Formula & Symmetry & System & Functional & Remark & Result \\
\hline
YSc2GaO & Cmcm & - & WC & - & density of states within about 0.4 eV of the Fermi energy 0.766 states/eV per atom \\
WMoVSe6 & - & atomically thin sheet & GGA-PBEsol & doubtful: the moment doesn't fit the electron count, so bands are partly filled on this k-mesh & density of states within about 0.4 eV of the Fermi energy 0.325 states/eV per atom; spin polarization P close to the Fermi level -16.46 %; largest local spin magnetic moment μ_spin 0.635 μB \\
tetragonal BaCu2GaS4 & I-42m, No. 121 & neutral C at an interstitial site (C_i), 32-atom cell & optPBE-vdW & - & density of states within about 0.4 eV of the Fermi energy 0.335 states/eV per atom \\
orthorhombic Ti2VSi3 & Amm2, No. 38 & - & BEEF-vdW & - & density of states within about 0.4 eV of the Fermi energy 0.685 states/eV per atom \\